First-principles data

* GaMo3C2 (No. 194): PET-OMAD-S (machine-learned potential) elastic stiffness c44 131.3 GPa, Poisson's ratio from the Hill-averaged bulk and shear moduli 0.315, longitudinal sound speed in the polycrystalline material 6.154 km/s, shear sound speed (polycrystalline) 3.196 km/s, elastic Debye temperature θ_D 464.5 K
* FeNi8Ag2 (C2/m): DFT (PBEsol) volume per atom 11.6 Å^3/atom
* Ga2Al2BaO7 (No. 176), at 1.5 GPa: DFT (r2SCAN) m_e* 0.39 m₀
* FeMn3Hf2 (No. 166): PBEsol+DMFT maximum long-time d-shell magnetic moment in the paramagnetic phase 1.154 μ_B, maximum short-time (τ = 0) d-shell moment 2.338 μ_B, effective mass enhancement 2.242